| Formula | Space group | Case | Functional | Remark | Result |
|---|---|---|---|---|---|
| HfNb2Te6 | C2/m, No. 12 | - | vdW-DF3-opt1 | doubtful: it includes the strain energy of another functional's geometry | heat of formation -0.5 eV atom⁻¹ |
| AlNbCN | P3m1, No. 156 | neutral point defect Nb_i, pure-element reservoirs, 36-atom supercell | PET-OMat-S (machine-learned potential) | - | energy of formation 1.5 eV |